Formula; Space group; Functional; ρ_calc [g/cm^3]; E_hull (compound itself excluded from the hull) [meV/atom]; Cohesive energy per atom [eV per atom]
CuHgO2; C2/m; r2SCAN+rVV10; 9.15; 29; 3.23